formula & space group & case & theory & spread of the adsorption energy of O over BEEF-vdW's ensemble [eV] \\
\hline
Y3CBi & Cmmm & (110) surface & the study of adsorption in BEEF-vdW (on RPBE's structures) & 0.46 \\